ScZrNi2 in Fm-3m by r²SCAN => ΔE_f -0.41 eV per atom
Nb4Mo3Ru in Pmmm by optB86b-vdW (remark: doubtful: it includes the strain energy of another functional's geometry) => ΔE_f -0.19 eV per atom
monoclinic Au₂CdSiSe₃Te in Cm by r²SCAN => ΔE_f -0.25 eV per atom
Ru2IrCuAl2 in F222 by r2SCAN+SOC => ΔE_f -0.13 eV per atom